Calculated properties

HfNbMn (Imma) was studied in DFT (r2SCAN), where its largest local spin moment inside an integration sphere equals 2.98 Bohr magnetons and its total energy of the lowest non-AM ordering minus that of the lowest AM ordering equals -83 meV per magnetic atom.